Relaxed structures from a DFT study of a Si vacancy near the interface of SiO2 on 4H-SiC(1-100)

They can include metastable forms and reference structures, such as a clean host or a free molecule. Learned potentials proposed many of the starting structures, and made any amorphous part.

A periodic cell (C160H8O138Si223, charge -4), relaxed in HSE06:
529
Lattice="12.3112 10.0772 0 -12.3112 10.0772 0 -0.1149 0.7693 25.09" pbc="T T T"
C 4.617 7.451 0.137
Si -4.675 5.165 0.21
C -4.539 7.068 0.217
C 7.761 7.068 0.232
C -7.689 7.192 0.174
C 1.524 7.2 0.232
H 3.029 10.032 0.215
H -9.259 10.055 0.206
Si 4.541 15.358 0.197
Si 1.632 5.28 0.278
Si -4.747 15.232 0.254
Si 1.491 15.375 0.343
C 1.505 17.262 0.258
Si -1.532 5.141 0.357
C -1.553 7.035 0.372
Si -1.555 15.219 0.383
C -1.561 17.112 0.377
Si 6.117 7.76 1.017
Si 3.073 2.877 1.082
C -3.148 4.548 1.139
C 0.01 4.54 1.138
Si 3.137 7.744 1.091
Si -9.24 7.773 1.146
Si -6.13 7.778 1.076
Si 3.04 12.857 1.149
C 6.086 14.662 1.075
Si -3.096 2.704 1.248
Si 0.031 2.668 1.163
Si 0.017 7.748 1.164
Si 9.207 7.75 1.206
Si -3.073 7.753 1.208
C -9.25 9.63 1.219
C -6.124 9.647 1.194
C -3.1 9.64 1.208
C -0.067 9.64 1.22
C 3.027 9.654 1.247
C 6.205 9.696 1.173
C 9.212 9.657 1.203
Si -0.009 12.733 1.188
Si -6.193 12.828 1.173
Si 6.122 12.773 1.166
C -6.08 14.592 1.211
C -3.116 14.622 1.157
C 0.013 14.62 1.198
C 3.05 14.756 1.202
Si -0.029 17.84 1.19
C -0.06 19.709 1.21
C 2.945 4.637 1.282
Si -3.124 12.785 1.26
C 1.55 2.071 2.036
Si -10.797 10.29 2.05
Si -7.702 10.312 2.033
Si 4.607 10.267 2.013
C -7.74 12.18 2.023
C 4.568 12.186 2.019
C -1.542 2.085 2.085
Si -4.622 10.267 2.115
Si -1.571 10.262 2.112
Si 1.508 10.277 2.061
Si 7.678 10.28 2.095
Si 10.741 10.27 2.103
C -4.64 12.126 2.108
C -1.551 12.156 2.099
C 1.534 12.179 2.057
C 7.664 12.182 2.094
Si 6.119 5.202 2.841
Si -6.186 5.221 2.888
Si -3.109 5.211 2.918
Si 0.019 5.19 2.915
Si 3.069 5.242 2.908
C -6.15 7.116 2.875
C -0.007 7.099 2.938
C 3.072 7.143 2.925
C 6.159 7.123 2.861
Si -3.132 15.281 2.928
C 3.067 17.217 2.935
C -3.09 7.106 2.962
Si -0.019 15.28 2.962
Si 3.059 15.331 2.962
C -3.091 17.186 2.966
C -0.015 17.18 2.956
Si -1.544 2.709 3.833
Si 1.537 2.724 3.794
C -4.652 4.6 3.816
C -1.561 4.595 3.814
C 4.601 4.604 3.832
Si -4.63 7.736 3.82
Si -1.536 7.726 3.828
Si 1.544 7.737 3.804
Si 4.617 7.738 3.762
Si 7.657 7.73 3.798
Si -7.694 7.763 3.789
C -10.797 9.632 3.836
C -7.702 9.641 3.82
C 1.506 9.637 3.843
C 4.61 9.643 3.814
Si -7.726 12.808 3.78
Si -4.646 12.798 3.833
Si -1.56 12.783 3.847
Si 1.522 12.787 3.826
Si 4.585 12.784 3.8
Si 7.673 12.789 3.838
C -1.566 14.67 3.839
C 4.599 14.679 3.82
Si -1.56 17.81 3.837
Si 1.522 17.831 3.827
C 1.516 4.603 3.884
C -4.628 9.613 3.873
C -1.562 9.617 3.872
C 7.685 9.629 3.858
C 10.752 9.623 3.866
C -4.64 14.68 3.861
C 1.526 14.679 3.86
Si -0.016 0.193 4.718
C -0.012 2.084 4.718
Si -9.25 10.274 4.695
Si -6.175 10.275 4.708
Si -3.094 10.262 4.739
Si -0.018 10.26 4.726
Si 3.063 10.256 4.689
Si 6.135 10.261 4.698
Si 9.215 10.261 4.729
C -9.254 12.16 4.706
C -6.185 12.159 4.704
C -3.094 12.156 4.74
C -0.017 12.16 4.727
C 3.056 12.159 4.708
C 6.127 12.161 4.698
C 9.22 12.161 4.727
Si -4.639 5.228 5.587
Si -1.557 5.224 5.585
Si 1.51 5.225 5.615
Si 4.598 5.227 5.57
C -7.704 7.125 5.584
C -4.633 7.116 5.604
C -1.554 7.116 5.614
C 1.518 7.123 5.615
C 4.607 7.127 5.582
C 7.678 7.123 5.601
Si -4.636 15.304 5.595
Si -1.567 15.303 5.602
Si 1.515 15.307 5.622
Si 4.599 15.307 5.585
C -1.555 17.195 5.62
C 1.521 17.199 5.619
Si -3.089 2.707 6.487
Si -0.023 2.712 6.475
C -3.095 4.597 6.485
C -0.042 4.599 6.517
C 3.059 4.6 6.509
Si -9.244 7.748 6.48
Si -6.168 7.75 6.472
Si -3.09 7.744 6.486
Si -0.018 7.741 6.495
Si 3.068 7.738 6.47
Si 6.138 7.743 6.463
C -9.255 9.633 6.485
C -6.171 9.634 6.49
C -3.088 9.631 6.516
C -0.024 9.631 6.51
C 3.055 9.632 6.484
C 6.14 9.635 6.484
C 9.224 9.635 6.508
Si -9.26 12.79 6.458
Si -6.179 12.789 6.451
Si -3.093 12.788 6.495
Si -0.027 12.785 6.486
Si 3.052 12.781 6.467
Si 6.134 12.781 6.453
C -6.181 14.673 6.483
C -3.089 14.676 6.511
C -0.032 14.675 6.511
C 3.062 14.674 6.504
C 6.129 14.67 6.471
Si -3.1 17.822 6.484
Si -0.024 17.823 6.499
C -0.021 19.71 6.503
Si -7.715 10.266 7.348
Si 4.597 10.258 7.344
C -7.716 12.158 7.33
C 4.597 12.156 7.328
C -1.551 2.09 7.401
C 1.505 2.082 7.361
Si -10.796 10.268 7.367
Si -4.632 10.268 7.367
Si -1.551 10.268 7.395
Si 1.516 10.261 7.368
Si 7.678 10.264 7.359
Si 10.76 10.269 7.387
C -4.639 12.159 7.361
C -1.551 12.167 7.409
C 1.506 12.158 7.363
C 7.673 12.159 7.354
C -6.161 7.118 8.249
C 6.149 7.119 8.248
Si -6.183 15.303 8.23
Si 6.129 15.304 8.229
Si -3.094 5.229 8.255
Si -0.048 5.227 8.28
Si 3.058 5.224 8.274
C -3.094 7.122 8.272
C -0.035 7.12 8.294
C 3.065 7.12 8.274
Si -3.093 15.308 8.267
Si -0.045 15.305 8.283
Si 3.06 15.302 8.279
C -3.093 17.201 8.273
C -0.031 17.197 8.293
C 3.068 17.196 8.275
Si 1.492 2.7 9.117
C -4.649 4.597 9.096
Si -7.684 7.735 9.137
Si 1.518 7.743 9.146
Si 4.625 7.731 9.133
Si 7.678 7.749 9.141
Si -4.629 7.75 9.145
C -7.71 9.618 9.122
C -4.624 9.635 9.147
C 4.601 9.617 9.12
C 7.686 9.636 9.139
Si -7.713 12.785 9.07
Si -4.643 12.788 9.115
Si 1.493 12.775 9.12
Si 4.599 12.782 9.07
Si 7.67 12.786 9.111
C -4.649 14.675 9.105
Si 1.519 17.822 9.148
Si -1.553 2.715 9.177
C -1.583 4.607 9.219
C 1.491 4.59 9.154
C 4.612 4.596 9.174
Si -1.575 7.75 9.179
C -10.804 9.631 9.155
C -1.549 9.639 9.181
C 1.506 9.631 9.158
C 10.763 9.64 9.174
Si -1.554 12.793 9.184
C -1.576 14.685 9.226
C 1.495 14.666 9.153
C 4.615 14.672 9.168
Si -1.576 17.828 9.177
C -9.254 12.125 9.909
C 3.059 12.124 9.908
Si -9.246 10.23 9.999
Si 3.066 10.226 9.999
Si -6.178 10.267 9.984
Si -3.089 10.277 10.04
Si 6.133 10.264 9.979
Si 9.22 10.276 10.03
C -6.198 12.149 9.956
C 6.115 12.148 9.952
C -3.111 12.16 10.023
C 9.2 12.159 10.016
C -0.01 2.099 10.105
Si -0.017 10.271 10.079
C -0.008 12.176 10.109
Si -0.017 20.349 10.073
Si -4.658 5.235 10.835
Si -4.661 15.313 10.841
Si 1.481 5.236 10.909
C -7.641 7.114 10.928
C -4.627 7.135 10.935
C 1.519 7.127 10.931
C 4.667 7.115 10.928
C 7.682 7.135 10.93
Si 1.485 15.313 10.912
C 1.522 17.203 10.932
Si 4.648 5.22 10.972
Si -1.595 5.258 11.014
C -1.6 7.152 10.994
Si -1.593 15.335 11.02
Si 4.652 15.298 10.97
C -1.597 17.229 10.991
Si -9.275 12.778 11.599
Si 3.039 12.777 11.598
C 3.032 4.588 11.739
C 6.141 9.68 11.75
Si -6.242 12.755 11.7
Si 6.071 12.752 11.697
C 3.037 14.665 11.737
C -3.192 4.566 11.783
Si 3.111 7.695 11.765
Si -6.132 7.808 11.823
Si -0.028 7.763 11.801
Si 6.177 7.805 11.817
C -9.234 9.569 11.789
C 3.077 9.569 11.789
C -6.171 9.681 11.755
C -3.087 9.698 11.835
C 9.221 9.697 11.82
Si -3.101 12.767 11.787
Si 9.212 12.763 11.782
C -3.192 14.646 11.791
C 6.21 14.625 11.847
Si -0.028 17.837 11.801
Si 3.114 17.774 11.766
Si -0.012 2.752 11.912
C -0.048 4.649 11.925
Si -3.135 7.822 11.867
C -0.016 9.627 11.883
Si -0.01 12.829 11.914
C -6.103 14.627 11.853
C -0.043 14.726 11.929
Si -3.137 17.898 11.856
C -0.015 19.702 11.873
C 1.615 2.053 12.642
Si -7.718 10.284 12.639
Si 4.595 10.28 12.637
C 1.617 12.131 12.642
C -7.796 12.173 12.585
C -4.707 12.201 12.628
C 4.518 12.171 12.582
C 7.605 12.199 12.625
C -1.574 2.083 12.705
Si -10.742 10.225 12.674
Si 1.573 10.225 12.68
Si -4.66 10.335 12.658
Si 7.651 10.332 12.652
C -1.573 12.167 12.709
Si -1.547 10.295 12.785
Si 10.76 10.287 12.765
O -3.619 4.941 13.137
O -3.621 15.013 13.148
O 3.274 6.923 13.221
O 3.285 17 13.221
O -0.075 7.106 13.304
O -0.073 17.176 13.305
Si 2.976 5.335 13.437
O 6.386 7.504 13.447
Si 2.988 15.412 13.435
O -5.924 7.51 13.456
O -3.341 7.572 13.501
Si -5.166 14.518 13.513
Si 7.151 14.519 13.504
O -3.34 17.643 13.487
Si 0.072 5.511 13.606
Si 0.084 15.583 13.611
H -1.64 2.466 13.732
H -1.637 12.556 13.733
O 2.117 2.523 13.926
O 2.121 12.607 13.924
O -4.998 12.907 13.87
O 7.316 12.909 13.865
H -7.678 9.834 14.046
H 4.638 9.833 14.044
Si -8.556 12.859 14.115
Si 3.76 12.856 14.11
O 1.552 5.249 14.183
O -10.593 9.724 14.21
O -4.701 9.734 14.176
O 1.728 9.736 14.218
O 7.613 9.726 14.168
O 1.567 15.329 14.185
O 3.983 4.406 14.318
Si -4.653 8.108 14.326
Si 7.659 8.099 14.312
O 10.8 9.794 14.328
O 3.996 14.48 14.314
O -1.495 9.842 14.364
O -5.685 5.11 14.843
O -0.942 5.113 14.797
O -5.705 15.176 14.85
O -0.912 15.168 14.814
O -8.131 12.174 15.487
O 4.176 12.166 15.483
O 2.792 7.76 15.73
Si 1.762 9.016 15.661
O 2.773 17.827 15.736
Si 1.745 19.086 15.653
O -4.658 7.839 15.919
O 7.664 7.814 15.9
Si -1.129 9.423 15.891
O 0.224 18.591 15.937
Si -1.135 19.482 15.857
O 0.235 8.542 15.95
O -1.328 3.099 16.398
Si -1.009 4.683 16.355
O -7.267 6.415 16.423
O 5.073 6.436 16.439
Si -0.98 14.757 16.377
Si -6.234 15.245 16.373
Si 6.077 15.244 16.357
O -1.288 13.17 16.454
O -2.357 8.681 16.601
O -2.356 18.766 16.601
O -10.045 10.104 16.739
O 11.541 10.716 16.692
Si -8.344 7.534 16.822
Si 3.979 7.544 16.832
O 2.28 10.106 16.752
O -0.808 10.702 16.801
Si -8.167 12.924 16.924
Si 4.178 12.915 16.918
O 5.462 13.87 16.943
O -6.9 13.899 16.969
O 2.859 3.798 17.103
O 0.402 4.924 17.133
O -2.235 5.426 17.08
O -7.706 9.03 17.076
O 4.62 9.041 17.076
O 2.939 13.932 17.115
O -2.202 15.512 17.088
O -4.933 5.304 17.247
Si -3.809 8.36 17.241
Si 8.497 8.352 17.223
O 0.438 15.002 17.158
O -4.903 15.327 17.233
Si -0.707 2.029 17.442
Si -0.623 12.113 17.485
Si 3.584 10.144 17.731
Si -8.739 10.15 17.711
O 0.926 12.5 17.722
O 0.807 2.443 17.812
Si 1.459 3.929 17.894
O 7.755 9.634 17.919
O -8.146 11.642 17.92
O 4.17 11.648 17.926
Si 1.519 14.001 17.865
Si -3.556 5.527 18.008
O -4.537 9.643 17.963
Si -3.539 15.596 18.005
O 3.239 7.12 18.2
O 3.248 17.185 18.21
O -3.648 7.14 18.328
O -3.653 17.208 18.307
O -1.523 2.026 18.819
O -1.285 12.227 18.938
O -3.516 4.349 19.133
O -3.459 14.431 19.137
O -9.143 9.594 19.174
O 3.188 9.587 19.189
O 1.76 4.388 19.393
O 1.794 14.404 19.398
Si -4.317 10.212 19.512
Si 7.937 10.182 19.48
Si -9.004 8.02 19.555
Si 3.308 7.999 19.574
O -2.751 9.795 19.644
O 9.503 9.752 19.639
O 7.759 11.852 19.72
O -4.451 11.868 19.786
O 4.779 7.741 20.145
O -7.53 7.779 20.151
Si -3.802 13.347 20.337
Si 8.426 13.304 20.292
Si -1.207 2.124 20.417
O 2.014 7.622 20.412
O -0.656 8.175 20.369
O 6.936 9.293 20.405
O 2.037 17.698 20.431
O -0.659 18.231 20.372
O -5.339 9.314 20.452
Si -1.064 12.252 20.548
O -0.069 3.171 20.716
Si -1.669 9.379 20.777
Si -1.707 19.436 20.757
Si 1.062 4.314 20.879
Si 1.189 14.422 20.904
O 11.464 10.721 20.972
O 0.169 13.176 21.021
O -2.572 2.697 21.057
O 0.319 5.763 21.061
Si 0.583 7.354 21.099
Si -6.238 8.076 21.078
Si 6.042 8.068 21.104
O -0.82 10.738 21.058
O -2.439 12.89 21.088
O 0.383 15.824 21.068
Si 0.583 17.435 21.087
O -5.428 6.679 21.244
O 6.892 6.702 21.288
O -4.568 14.28 21.427
O 7.696 14.27 21.412
O 2.026 3.817 22.024
O -2.678 8.979 21.961
O 9.65 8.97 21.977
O 2.419 14.231 21.969
Si -4.555 5.652 22.17
Si -4.581 15.732 22.218
O -3.117 6.433 22.325
O -3.111 16.505 22.33
O -6.852 8.361 22.527
O 5.466 8.511 22.503
O 0.623 7.962 22.57
O 0.646 17.985 22.583
O 4.203 5.078 22.889
Si -2.962 7.882 23.084
O -9.368 8.982 23.147
O 2.934 9.094 23.075
Si -2.97 17.942 23.094
Si 2.87 4.467 23.332
Si 2.743 14.591 23.524
O -5.009 5.475 23.725
Si 1.451 8.819 23.658
Si -7.831 8.953 23.651
Si 4.465 9.042 23.659
O -11.555 10.296 23.697
O 0.756 10.324 23.702
O 4.982 10.647 23.676
Si 1.414 18.878 23.674
O -7.312 10.495 23.776
O -4.941 15.518 23.769
O 4.095 15.499 23.773
O 1.633 5.481 23.861
O -4.337 8.217 23.92
O 7.991 8.225 23.936
O 10.501 10.941 23.914
O -4.644 10.964 23.898
O -1.811 10.952 23.925
O 7.668 11.004 23.879
O 1.465 15.511 23.928
H -1.661 5.51 24.03
O -1.692 8.109 24.053
H -1.596 15.575 24.06
O -1.675 18.168 24.055
Si -0.324 1.043 24.589
O 2.892 3.288 24.569
Si -0.319 11.118 24.599
Si -6.117 11.217 24.602
Si 6.179 11.231 24.563
Si -3.229 11.288 24.644
Si 9.081 11.287 24.63
O 2.858 13.349 24.59
O -0.099 2.649 24.784
O -0.088 12.741 24.798
O -6.297 12.801 24.803
O 6.011 12.854 24.769
O 9.106 12.91 24.841
O -3.206 12.901 24.853
